Calculated properties

Q: What does HSE06@PBE give for HfZrGe2O8 in I-4, tetragonal (biaxially strained by +1.6% in the (001) plane)?
A: The theoretical Eg is 5.55 eV.

Q: What does DFT (LDA) give for L11 PtCu in R-3m (+1% uniaxial strain along [0001])?
A: The atomic volume is 13.1 A^3/atom.

Q: What does DFT (r2SCAN) give for HfV2TiSi8 in Cm, monoclinic (biaxially strained by -0.5% in the (001) plane)?
A: The longest Si bond length in the first coordination shell is 3.190 Å and the out-of-plane strain ε⊥ for the (001) orientation is 0.357 %.

Task: estimate the MACE-MPA-0 (machine-learned potential) result for Hf3TiC4 in Cmmm (remark: without LO-TO splitting).
Answer: highest-frequency Γ mode without LO–TO splitting 729 cm⁻¹

Task: estimate the DFT-PBEsol result for PaIr3 in Pm-3m, cubic (biaxially strained by -1.2% in the (001) plane).
Answer: frequency of the lowest Γ-point optical mode (negative values denote imaginary frequencies) 130.3 cm⁻¹

Q: What does DFT-PBE give for InAlAsSb in Pmm2, orthorhombic (biaxially strained by +1% in the (001) plane)?
A: The frequency of the lowest Γ-point optical mode (negative values denote imaginary frequencies) is 58.64 cm⁻¹.

Q: What does PET-OMAD-S (machine-learned potential) give for Hf2Ti5N7 in Immm, orthorhombic?
A: The ΔEf is -1.93 eV per atom.

Task: estimate the DFT (r2SCAN) result for Ba2LaCu2NbO8 in P4/mmm, tetragonal (remark: doubtful).
Answer: D(E) averaged from about 0.4 eV below to about 0.4 eV above EF 0.135 states/eV per atom